- GaSb (gallium antimonide) (F-43m, no. 216), Tl_Ga at the (111) intrinsic stacking fault, charge state 0: PBEsol on r²SCAN geometries (remark: not checked against measurements) segregation energy (on the site nearest the fault plane, negative if bound) -0.026 eV
- In-Ga-Zn oxide (amorphous, 1:1:4 metal atomic ratio), Zn atom (bonded to 3 O; 3.77 Å from the defect) at interstitial H (charge +1; as a hydroxyl; nearest metals Zn at 2.3 Å, Zn at 2.5 Å, Zn at 2.5 Å, In at 2.6 Å and Ga at 2.7 Å): HSE06 on r²SCAN geometries (remark: such values missed their lab check; a learned potential made the glass) quadrupole coupling C_Q of ⁶⁷Zn 44.7 MHz